compound & symmetry & system & functional & substitution energy [eV] \\
\hline
tetragonal dizirconium silicide & I4/mcm, #140 & In on the Si site, substituted fraction x = 1/8 & LDA & 2.16 \\